Simulation summary

Compound & Space group & System & Method & Remark & Result \\
\hline
cleavage of CH$_{3}$CH$_{2}$I* into C$_{2}$H$_{5}$* and I* on the (0001) face of ruthenium predosed with 3.1 Me-amd per square nanometre & - & 1.59 nm² cell, Me-amd: N,N'-dimethylacetamidinate & harmonic transition-state theory on r2SCAN+rVV10//rev-vdW-DF2 & the same calculation in rev-vdW-DF2 missed its lab check on clean surfaces' barriers & log10 of the forward rate constant in s⁻¹ (200 °C) 9.4; log10 of the forward rate constant in s⁻¹ (300 °C) 10.0; log10 of the forward rate constant in s⁻¹ (400 °C) 10.3; log10 of the backward rate constant in s⁻¹ (300 °C, per site at unit coverages) -0.6 \\
gas-phase dissociative ionization e⁻ + Cr(CO)4(PMe3) → Cr(CO)3(PMe3)⁺ + CO + 2 e⁻ & - & - & B2GP-PLYP-D3(BJ)//ωB97X-D3(BJ) & not checked against measurements; a ground state's spin is unsure & thermochemical threshold energy at 0 K 9.12 eV \\
hydroxylated wurtzite ZnO(0001), with 5.6 bridging OH per nm² & - & I atom (bonded to Si) of intact adsorbed SiH2I2, coverage 0.92 per nm² & PBEsol ΔSCF on r2SCAN+rVV10 geometries & not checked against measurements; the slab has an unscreened polarization field; at best metastable, as a reacted form is lower; a bond of the surface opens & core-level I 3d5/2 binding-energy shift (relative to I bonded to Si in gaseous SiH2I2) -3.31 eV \\
a shorted capacitor of polar (Pca21) Hf0.5Zr0.5O2 (001) between Ti-ended TiN(111) electrodes & - & 8 cation planes thick, ordered alloy, rock-salt TiN strained to fit the film, abrupt single-domain model, polarization counted from cubic fluorite, with 1/2 N added for each outermost cation at its top interface, polarized toward the top interface & r2SCAN+rVV10 & not checked against measurements; a band edge is near the Fermi level in r2SCAN+rVV10, so carriers may spill into the film; electrons in the film probably pin an interface's barrier; the reference film became distorted at an interface & shift of the top interface's electron barrier from the stoichiometric interface's -0.14 eV \\
SiO2 on Si(110) & - & Si atom (bonded to 4 Si at 2.34 to 2.36 Å; 3.8 Å from the defect's centre; 6.5 Å into the Si from the other interface) at a Si vacancy (charge -1; spin moment 1 μB; 8.6 Å into the Si from the interface) in a stack & PBEsol ΔSCF on HSE06 geometries & atoms' shifts narrowly missed their lab check; one small model of the interface; the frozen core made Si's shifts 12% too large in test molecules & initial-state part of the Si 2p shift (relative to the mean line inside the Si without the defect) -0.34 eV; final-state (screening) part of the Si 2p shift (relative to the mean line inside the Si without the defect) -0.04 eV \\
interfacial Zn at coincident Ru(0001)/low-quartz SiO$_{2}$(0001) (O-terminated) & - & most stable interstitial site, one solute atom per 0.82 nm², matched at 13:4 surface cells, rotated by 13.9°, SiO$_{2}$ strained by -0.9% and -0.9% & r2SCAN & not checked against measurements; an idealized interface, with no sites tried inside the SiO2; may depend strongly on the coverage & segregation energy from a substitutional site in bulk Ru (negative if bound) -1.28 eV \\
amorphous-phase Ga$_{2}$O$_{3}$ & - & Ga atom (neighbours O at 1.82, 1.85, 1.86 and 1.87 Å; nearest metal Ga at 3.05 Å; 5.21 Å from the defect) at an O vacancy holding one H (charge 0; as H on metal; the missing O was bonded to 4 Ga; nearest metals Ga at 1.7 Å, Ga at 2.2 Å, Ga at 2.2 Å, Ga at 2.3 Å and Ga at 3.4 Å) & r2SCAN & a learned potential made the glass; this form is never the stable one in HSE06 & net s spin on the atom (in its PAW sphere) 0.005 electrons; net p spin on the atom (in its PAW sphere) 0.002 electrons; net d spin on the atom (in its PAW sphere) 0.001 electrons \\
the reaction CO2* → CO* + O* on Ir(211) precovered with 5.5 O per nm² & - & 1.09 nm² cell & harmonic transition-state theory on rev-vdW-DF2 & this method missed its lab check on clean surfaces' barriers & log10 of the forward rate constant in s⁻¹ (200 °C) 2.2; log10 of the forward rate constant in s⁻¹ (300 °C) 3.7; log10 of the forward rate constant in s⁻¹ (400 °C) 4.7; log10 of the backward rate constant in s⁻¹ (300 °C, per site at unit coverages) 5.0; log10 of the reaction probability per collision from the gas (300 °C, if the layer doesn't block it) -8.3 \\
AlMo$_{3}$ & Pm-3n & osmium on the aluminum site & PBEsol on r2SCAN geometries & not checked against measurements & solution energy (against bulk Os and bulk Al) 1.56 eV \\
La-doped antipolar Pbca HfO$_{2}$ (La on 6.25% of cation sites, compensating vacancies on 1.56% of O sites) with the dopants filling adjacent cation planes normal to the polar-phase b axis one after another & - & fully relaxed Hf$_{30}$La$_{2}$O$_{63}$ supercell & r2SCAN & not checked against measurements & shortest edge of the pseudocubic cell 5.039 Å; middle edge of the pseudocubic cell 5.107 Å; longest edge of the pseudocubic cell 5.264 Å \\
wurtzite ZnS with Cd on 4.17% of the cation sites & - & stress-free, one quasi-random Zn46Cd2S48 cell, single domain & HSE06 & not checked against measurements & piezoelectric constant d33 2.0 pm/V; piezoelectric constant d31 -1.3 pm/V; piezoelectric constant d15 -3.5 pm/V; piezoelectric constant d33,f of a clamped film (along c) 1.20 pm/V \\
phosphosilicate glass with one P to eight Si (modelled as Si32P4O74) & - & reaction P-O + HBr → P-Br + H-O of one molecule with one P-O bond, at one 1.54 Å bond picked as typical, with the attacked P bonded to 4 O, and the leaving O to 1 P and 1 Si at an angle of 157° to the bond & r2SCAN on r2SCAN+rVV10 geometries & not checked against measurements; the glass is a bond-switching model & energy of the molecule beside the bond before it reacts (relative to the free gas and the empty glass) -0.10 eV \\
diffusion of the pair of substitutional As and a vacancy on Si sites in bulk C11b MoSi2 & - & - & r2SCAN & not checked against measurements & migration barrier 0.91 eV \\
the reactant complex of the gas-phase protolysis Al(NH2)2F + NH3 → Al(NH2)3 + HF & - & singlet & ωB97X-D3(BJ) & - & entropy at 298 K and 1 bar relative to the separated reactants -120.7 J/(mol K); total Hirshfeld charge on the first reactant's atoms -0.31 e \\
OH-terminated α-cristobalite SiO$_{2}$(101) with 4.9 single Si-OH groups per nm² & - & band of the Si-O stretch of OH bonded to Si (mixed with the motion of the slab's own bonds; the lower in wavenumber of 2 such; one mode per cell) at the reacting site after the step O-SiMe3* + ZrCl4 → O-ZrCl3* + SiMe3Cl (earlier: SiMe3(NMe2) binds at O-H and loses NMe2 as HNMe2), lateral cell size 1.6 nm² & PBEsol & not checked against measurements; the product may have lower forms; rough, from few k-points & infrared intensity (per cell, summed over both in-plane directions) 100 km/mol \\
4H-silicon carbide & - & defect pair of aluminum on the silicon site and beryllium on the silicon site, 4H polytype, charge 0, spin 1/2, on the hexagonal site of Si and the quasi-cubic site of Si, about Cs symmetry, nucleus: Si with 4 C at 1.87 to 1.91 Å, 1.87 Å from the atom with the most spin, mean of 2 alike & HSE06 & the ground state is unsure; may be spin-contaminated; the isotropic part lacks core polarization & isotropic ²⁹Si hyperfine coupling a 22.4 MHz; axial ²⁹Si hyperfine coupling b (A∥ = a + 2b) -1.20 MHz \\